First-principles data

Li5PS (P4/mmm), Ge substituting for P, 1 in 8 by DFT (r2SCAN) (remark: doubtful) -> total spin magnetic moment of the cell 0.259 Bohr magnetons, maximum site-projected spin moment 0.064 Bohr magnetons
magnesium molybdenum oxide (Mg3MoO6) (R3, No. 146), Au at the Mg position (site 2 of 3), x_Au = 4.76% by DFT (r2SCAN) -> total spin magnetic moment of the cell 1 Bohr magnetons, maximum site-projected spin moment 0.446 Bohr magnetons
Sr-Bi compound Sr3Bi2 (R-3c, No. 167), Se at the Bi position, on 1 of 12 sublattice sites by r²SCAN+D3(BJ) (remark: doubtful: the moment doesn't fit the electron count, so bands are partly filled on this k-mesh) -> total spin magnetic moment of the cell 0.778 Bohr magnetons, maximum site-projected spin moment 0.030 Bohr magnetons
CsTlBr2 (R-3m), neutral Tl interstitial, 28-atom cell by DFT (r2SCAN) -> total spin magnetic moment of the cell 1 Bohr magnetons, maximum site-projected spin moment 0.178 Bohr magnetons
aluminum niobium oxide (AlNbO4) (F-43m, No. 216), neutral Al antisite on the Nb site, supercell size: 24 atoms by HLE16 -> total spin magnetic moment of the cell 2 Bohr magnetons, maximum site-projected spin moment 0.428 Bohr magnetons
MgVO2 (C2/m), neutral Li interstitial, 32-atom cell by DFT-PBEsol (remark: doubtful: the cell isn't fully relaxed) -> total spin magnetic moment of the cell 0.053 Bohr magnetons, maximum site-projected spin moment 1.469 Bohr magnetons
potassium silver titanium selenide (K2Ag2TiSe4) (C222, No. 21), neutral Ti antisite on the Ag site (site 2 of 2), supercell size: 36 atoms by SOGGA -> total spin magnetic moment of the cell 1 Bohr magnetons, maximum site-projected spin moment 0.316 Bohr magnetons
sodium lithium barium hydride (NaLiBa2H6) (P4/mmm, No. 123), Ca at the Na position, on 1 of 4 sublattice sites by DFT (LDA) (remark: doubtful) -> total spin magnetic moment of the cell 0.000 Bohr magnetons, maximum site-projected spin moment 0.000 Bohr magnetons
cubic Rb2TiF6, O at the F position, on 1 of 24 sublattice sites by DFT (r2SCAN) -> total spin magnetic moment of the cell 1 Bohr magnetons, maximum site-projected spin moment 0.798 Bohr magnetons
LaPbSbO6 (P312, No. 149), neutral H interstitial defect, supercell size: 27 atoms by DFT-PBEsol -> total spin magnetic moment of the cell 0.926 Bohr magnetons, maximum site-projected spin moment 0.172 Bohr magnetons
Ba2ZnO3 (C2/c), Na substituting for Ba (site 2 of 2), 1 in 8 by r²SCAN+rVV10 -> total spin magnetic moment of the cell 1 Bohr magnetons, maximum site-projected spin moment 0.155 Bohr magnetons
BaMgLaRuO6 (I-4), Sr substituting for Ba, 1 in 4 by DFT (r2SCAN) (remark: not the ground state) -> total spin magnetic moment of the cell 12 Bohr magnetons, maximum site-projected spin moment 1.740 Bohr magnetons
SnB2O3F2 (P31m, No. 157), Al at the Sn position, on 1 of 8 sublattice sites by vdW-DF -> total spin magnetic moment of the cell 1 Bohr magnetons, maximum site-projected spin moment 0.727 Bohr magnetons
manganese indium tantalum oxide (Mn2InTaO6) (R3, No. 146), N at the O position (site 1 of 2), on 1 of 24 sublattice sites by r²SCAN+rVV10 -> total spin magnetic moment of the cell 1 Bohr magnetons, maximum site-projected spin moment 4.300 Bohr magnetons
strontium tin fluoride (SrSnF6) (P312, No. 149), Ta at the Sn position, on 1 of 6 sublattice sites by DFT-PBEsol (remark: doubtful) -> total spin magnetic moment of the cell 0.330 Bohr magnetons, maximum site-projected spin moment 0.169 Bohr magnetons
barium aluminum tantalum oxide (Ba2AlTaO6) (Fm-3m, No. 225), W at the Ta position, on 1 of 4 sublattice sites by DFT-PBEsol -> total spin magnetic moment of the cell 1 Bohr magnetons
indium gallium zinc oxide (InGaZnO4) (R3m, No. 160), Nb at the Zn position, on 1 of 4 sublattice sites by TASK (remark: doubtful: the moment doesn't fit the electron count, so bands are partly filled on this k-mesh) -> total spin magnetic moment of the cell 2.113 Bohr magnetons, maximum site-projected spin moment 1.589 Bohr magnetons
LiBH4 (Ama2, No. 40), Zn at the B position, on 1 of 8 sublattice sites by PBEsol+D3 -> total spin magnetic moment of the cell 1 Bohr magnetons, maximum site-projected spin moment 0.099 Bohr magnetons
copper chromium selenide (Cu2CrSe4), Al at the Cu position in a sheet, on 1 of 8 sublattice sites by hybrid DFT (HSE06) -> total spin magnetic moment of the cell 2 Bohr magnetons, maximum site-projected spin moment 2.295 Bohr magnetons
gallium aluminum phosphide (Ga5Al2P7) (R3m, No. 160), neutral vacant P site (site 3 of 7), supercell size: 42 atoms by r²SCAN+D3(BJ)-ATM (remark: doubtful) -> total spin magnetic moment of the cell 1 Bohr magnetons, maximum site-projected spin moment 0.107 Bohr magnetons
zinc-blende BeSe (F-43m), Bi substituting for Be, 1 in 27 by DFT (r2SCAN) (remark: doubtful) -> total spin magnetic moment of the cell 0.250 Bohr magnetons, maximum site-projected spin moment 0.060 Bohr magnetons
ramsdellite-type TiO2, Ag at the Ti position, on 1 of 8 sublattice sites by DFT (r2SCAN) -> total spin magnetic moment of the cell 1 Bohr magnetons, maximum site-projected spin moment 0.318 Bohr magnetons
GeS2 (Fdd2), Bi substituting for S (site 2 of 3), 1 in 24 by DFT-PBEsol -> total spin magnetic moment of the cell 1 Bohr magnetons, maximum site-projected spin moment 0.303 Bohr magnetons
strontium manganese fluoride (SrMn2F6) (C2/m, No. 12), Au at the Mn position, on 1 of 8 sublattice sites by DFT (r2SCAN) (remark: not the ground state) -> total spin magnetic moment of the cell 34 Bohr magnetons, maximum site-projected spin moment 4.340 Bohr magnetons
wurtzite BeO (P63mc), In substituting for Be, 1 in 18 by PBEsol+SOC (remark: doubtful: the moment doesn't fit the electron count, so bands are partly filled on this k-mesh) -> total spin magnetic moment of the cell 0.663 Bohr magnetons, maximum site-projected spin moment 0.187 Bohr magnetons, largest single-atom μ_orb (magnitude) 0.000 Bohr magnetons
Ba2H3Br (P-3m1, No. 164), O at the H position (12-fold site), x_O = 8.33% by r²SCAN+D3(BJ) (remark: doubtful: the moment doesn't fit the electron count, so bands are partly filled on this k-mesh) -> total spin magnetic moment of the cell 0.556 Bohr magnetons, maximum site-projected spin moment 0.095 Bohr magnetons
Hg3ZrSe2Cl6 (P2_1/c, No. 14), neutral vacant Hg site (site 1 of 2), supercell size: 24 atoms by DFT (LDA) -> total spin magnetic moment of the cell 2 Bohr magnetons, maximum site-projected spin moment 0.796 Bohr magnetons
copper zinc oxide (Cu5ZnO8) (F-43m, No. 216), neutral Zn antisite on the Cu site (4-fold site), supercell size: 28 atoms by HSE12 -> total spin magnetic moment of the cell 17 Bohr magnetons, maximum site-projected spin moment 1.141 Bohr magnetons
Zn2Cr3GaSe8 (R-3m), neutral Se vacancy (next to 3 Cr and 1 Zn), 28-atom cell by TM (remark: not the ground state; doubtful: the moment doesn't fit the electron count, so bands are partly filled on this k-mesh) -> total spin magnetic moment of the cell 19.34 Bohr magnetons, maximum site-projected spin moment 3.321 Bohr magnetons
beta-Ge3N4, Rh at the Ge position, on 1 of 18 sublattice sites by rSCAN -> total spin magnetic moment of the cell 1 Bohr magnetons, maximum site-projected spin moment 0.561 Bohr magnetons
TlBr2I (P6_3/mmc, No. 194), Te at the I position, on 1 of 8 sublattice sites by DFT (r2SCAN) -> total spin magnetic moment of the cell 1 Bohr magnetons, maximum site-projected spin moment 0.513 Bohr magnetons
B-type Sc2O3, Cr at the Sc position (site 3 of 3), on 1 of 12 sublattice sites by DFT (r2SCAN) -> total spin magnetic moment of the cell 3 Bohr magnetons, maximum site-projected spin moment 2.548 Bohr magnetons